First-principles data

Formula	Case	Theory	Remark	Energy of attraction between the defect and the domain wall (negative if they repel) [eV]	Defect energy offset between the two domains, magnitude [eV]
(Sc_Al)₂ complex at the 180° domain wall lying in the (10-10) plane of wurtzite AlN	zigzag 180° wall of IDB* type, supercell charge 0, defect coordinates (0.333, 0.667, 0), (0.333, -0.333, 0) in the cell of the non-polar parent, A = 93 Å² per defect	HSE06 on r²SCAN+rVV10 geometries	not checked against measurements	0.107	0.000